PBE run on ilmenite-type zinc metatitanate, +0.8% uniaxial strain along [11-20] finished: energy relative to the unstrained cell = 0.349 meV/atom, uniaxial stress, positive in tension = 1.506 GPa
MACE-MPA-0+D3(BJ) (machine-learned potential) run on MgHg3Zn2S6 (space group #156), -2.25% uniaxial strain along [0001] finished: energy relative to the unstrained cell = 2.742 meV/atom, uniaxial stress, positive in tension = -1.678 GPa
PBEsol run on In6As3SbP2 (space group #157), -3% uniaxial strain along [0001] finished: energy relative to the unstrained cell = 7.445 meV/atom, uniaxial stress, positive in tension = -2.804 GPa
rigid-ion Morse (force field) run on Sn2GeSiO8 (space group #47), +1.6% uniaxial strain along [100] finished: energy relative to the unstrained cell = 2.911 meV/atom, uniaxial stress, positive in tension = 5.518 GPa
MACE-MPA-0 (machine-learned potential) run on CrTiCN (space group #8), -1.2% biaxial strain in the (001) plane finished: energy relative to the unstrained cell = 3.205 meV/atom, mean in-plane stress, positive in tension = -5.002 GPa
WC run on Cd4SSeTe2 (space group #156), +1.5% biaxial strain in the (0001) plane, other dimensions held finished: energy relative to the unstrained cell = 2.410 meV/atom, mean in-plane stress, positive in tension = 1.494 GPa
PET-OMAD-S (machine-learned potential) run on HgCdSTe (space group P3m1), -0.75% uniaxial strain along [11-20] finished: energy relative to the unstrained cell = 0.167 meV/atom, uniaxial stress, positive in tension = -0.253 GPa
MACE-MPA-0 (machine-learned potential) run on LuNi4P2 (space group #136), +1.5% biaxial strain in the (100) plane, other dimensions held finished: energy relative to the unstrained cell = 6.344 meV/atom, mean in-plane stress, positive in tension = 5.151 GPa
PET-OMAD-S+D3(BJ) (machine-learned potential) run on Ga4TeSe3 (space group #156), +1.5% uniaxial strain along [1-100] finished: energy relative to the unstrained cell = 1.278 meV/atom, uniaxial stress, positive in tension = 1.126 GPa
CHGNet 0.3.0 (machine-learned potential) run on SnC2O6 (space group #5), +0.75% shear strain between [001] and [010] finished: energy relative to the unstrained cell = 0.068 meV/atom, shear stress = 0.245 GPa
GFN1-xTB (tight binding) run on α-titanium, +1% uniaxial strain along [1-100] finished: energy relative to the unstrained cell = 1.213 meV/atom, uniaxial stress, positive in tension = 1.646 GPa
PET-OMat-S (machine-learned potential) run on SrAg4PSb (space group R3m), -3% biaxial strain in the (0001) plane finished: energy relative to the unstrained cell = 17.77 meV/atom, mean in-plane stress, positive in tension = -4.441 GPa
CHGNet 0.3.0 (machine-learned potential) run on MgSO (space group R3m), +1.6% biaxial strain in the (0001) plane, other dimensions held finished: energy relative to the unstrained cell = 2.639 meV/atom, mean in-plane stress, positive in tension = 1.454 GPa
PET-OMat-S+D3(BJ) (machine-learned potential) run on SnGe3O8 (space group #12), +1% uniaxial strain along [001] finished: energy relative to the unstrained cell = 0.619 meV/atom, uniaxial stress, positive in tension = 1.892 GPa
MACE-MPA-0 (machine-learned potential) run on GeSiO4 (space group #65), +0.5% uniaxial strain along [100] finished: energy relative to the unstrained cell = 0.303 meV/atom, uniaxial stress, positive in tension = 2.199 GPa
PET-MAD-S 1.6 (machine-learned potential) run on Y3ScCu4 (space group #229), -1.5% biaxial strain in the (001) plane finished: energy relative to the unstrained cell = 3.590 meV/atom, mean in-plane stress, positive in tension = -1.972 GPa
PET-OMat-S (machine-learned potential) run on SnSiO4 (space group #65), +1% uniaxial strain along [001] finished: energy relative to the unstrained cell = 1.062 meV/atom, uniaxial stress, positive in tension = 3.300 GPa
PBE run on WO3 (space group Pm-3m), +3% uniaxial strain along [111], other dimensions held finished: energy relative to the unstrained cell = 12.44 meV/atom, uniaxial stress, positive in tension = 9.384 GPa
non-SCC DFTB (tight binding) run on SiO2 (silicon dioxide) (space group #180), -1% biaxial strain in the (10-10) plane finished: energy relative to the unstrained cell = 1.761 meV/atom, mean in-plane stress, positive in tension = -2.179 GPa
PET-OMAD-S (machine-learned potential) run on anatase (titania), -2% uniaxial strain along [001] finished: energy relative to the unstrained cell = 1.593 meV/atom, uniaxial stress, positive in tension = -2.312 GPa
PET-OMat-S (machine-learned potential) run on InVO3 (space group #161), -1.2% uniaxial strain along [0001] finished: energy relative to the unstrained cell = 0.931 meV/atom, uniaxial stress, positive in tension = -1.816 GPa
rigid-ion Morse (force field) run on Ba2ZrTiO6 (space group #225), +1% biaxial strain in the (001) plane finished: energy relative to the unstrained cell = 2.235 meV/atom, mean in-plane stress, positive in tension = 2.562 GPa
PET-OMat-S (machine-learned potential) run on Co4Hf4Ge7 (space group #139), -0.5% biaxial strain in the (001) plane finished: energy relative to the unstrained cell = 0.823 meV/atom, mean in-plane stress, positive in tension = -1.760 GPa
MACE-MPA-0+D3(BJ) (machine-learned potential) run on chalcopyrite copper indium selenide (space group #122), -2% uniaxial strain along [001] finished: energy relative to the unstrained cell = 0.886 meV/atom, uniaxial stress, positive in tension = -0.564 GPa
PBE run on GeSi5N8 (space group #82), +1.6% biaxial strain in the (001) plane, other dimensions held finished: energy relative to the unstrained cell = 8.195 meV/atom, mean in-plane stress, positive in tension = 8.169 GPa
r2SCAN run on Pd7Ga3 (space group #12), -3% biaxial strain in the (001) plane finished: energy relative to the unstrained cell = 20.05 meV/atom, mean in-plane stress, positive in tension = -7.261 GPa
PBE+D3(BJ)+SOC run on SnO (space group Pmn21), -0.5% biaxial strain in the (010) plane (remark: doubtful: it relaxed to a cell whose proportions differ from the given one's by over 8%) finished: energy relative to the unstrained cell = 0.265 meV/atom, mean in-plane stress, positive in tension = -0.509 GPa
LDA run on alpha-germanium monotelluride, +2.25% biaxial strain in the (0001) plane, other dimensions held finished: energy relative to the unstrained cell = 9.715 meV/atom, mean in-plane stress, positive in tension = 2.800 GPa
PET-OMat-S (machine-learned potential) run on TaNbV (space group #74), -0.75% biaxial strain in the (001) plane finished: energy relative to the unstrained cell = 1.144 meV/atom, mean in-plane stress, positive in tension = -1.463 GPa
PBE run on rock-salt ScN (space group Fm-3m), +2.4% biaxial strain in the (001) plane finished: energy relative to the unstrained cell = 15.75 meV/atom, mean in-plane stress, positive in tension = 9.101 GPa
SevenNet-0 (machine-learned potential) run on Al2InGaO6 (space group #146), +1% biaxial strain in the (0001) plane finished: energy relative to the unstrained cell = 2.608 meV/atom, mean in-plane stress, positive in tension = 4.146 GPa
PET-OMat-S (machine-learned potential) run on Ti3VO6 (space group Pm), -2% uniaxial strain along [010] (remark: doubtful: it relaxed to a cell whose proportions differ from the given one's by over 8%) finished: energy relative to the unstrained cell = 2.937 meV/atom, uniaxial stress, positive in tension = -4.034 GPa